Simulation summary

According to MACE-MPA-0 (machine-learned potential), AgAuTi4 in P4/mmm, No. 123 has a formation energy from the elements of -0.20 eV/atom.
At the r2SCAN level, GeSi4Sn in Imm2, No. 44 (at 1 GPa) (remark: without LO-TO splitting) shows a highest optical phonon frequency at Γ of 471 1/cm.
According to HSE06, Al5As2NPSb in Cm, No. 8 has an excess enthalpy over a mechanical mixture of Cm Al5NAs3Sb and Cm Al5NP3Sb of -1.515 meV per atom.
At the SevenNet-l3i5 (machine-learned potential) level, CaLaZn in I4mm, No. 107 shows an elastic stiffness coefficient c44 of 11.65 GPa, a ν_VRH of 0.304, a polycrystalline longitudinal sound velocity of 2.851 km s⁻¹, a polycrystalline shear wave velocity of 1.514 km s⁻¹ and a Debye temperature from elastic wave velocities of 160.6 K.
At the r2SCAN level, ClCs4I4Tl in I4, No. 79 shows a density of 3.965 g/cm3, a ⟨dNN⟩ of 3.429 Å, a lattice parameter a of 11.77 Å, a c-axis length of 7.730 Å, an average nearest-neighbor distance for chlorine atoms of 2.991 Å and an average nearest-neighbor distance for iodine atoms of 3.558 Å.
According to TM, CuGeTi in I4/mmm, No. 139 has an atomic volume of 14.2 Å^3/atom.
According to r2SCAN, MnSnZn in P4/nmm, No. 129 (remark: not the ground state) has a N(E) within ~0.2 eV of EF of 0.482 states/eV per atom, a spin polarization near the Fermi level of -37.94 % and a maximum atom-resolved spin moment of 3.708 μB.
At the r2SCAN+D3(BJ) level, Zn3CuO4 in Pm-3m shows a density of 7.095 g/cm3, a ⟨dNN⟩ of 2.116 Å, a lattice parameter a of 4.231 Å, a mean bond length at the Zn site for 6-fold coordination of 2.116 Å and a mean bond length at the Cu site for 6-fold coordination of 2.116 Å.
At the EAM (force field) level, AgPdPt3 in C2/c, No. 15 shows a Hill shear modulus of 62.41 GPa, a Young's modulus E in the Hill approximation of 172.7 GPa, a ν_VRH of 0.383, a polycrystalline longitudinal sound velocity of 4.313 km s⁻¹, a polycrystalline shear wave velocity of 1.876 km s⁻¹ and a Debye temperature from elastic wave velocities of 255.9 K.
At the PET-OMAD-S (machine-learned potential) level, ordered InP0.8As0.2 in Imm2, No. 44 shows a K0 of 63 GPa.
According to PBEsol, LaRu2Sn2Y in P4mm, No. 99 (on the lattice of CaLaRu2Sn2) has a ρλ product along [001] of 28.67 10⁻¹⁶ Ω m².
According to EV93, KRbTe in P4/nmm, No. 129 has a calculated bandgap of 2.48 eV.
At the r2SCAN level, AuBaGeSi2 in I4mm, No. 107 shows a room-temperature resistivity of 20.9 μΩ·cm.
According to HSE06, Al3NiSc3Si2 in P-62m, No. 189 has a calculated bandgap of 0.00 eV.
At the r2SCAN level, NiSi2 in Fm-3m, No. 225 (+3% uniaxial strain along [110], other dimensions held) shows a softest optical mode frequency at q = 0 (negative if unstable) of 284.1 1/cm, a total EPC strength λ of 0.274 and an electron mean free path at 300 K of 13.55 nm.
According to PBEsol+DMFT, InPdPt in C2/m, No. 12 has a maximum PM-phase persistent d-shell moment of 0.010 μB, a highest instantaneous on-site magnetic moment of the d electrons of 0.696 μB and a quasi-particle mass in units of the bare band mass of 1.014.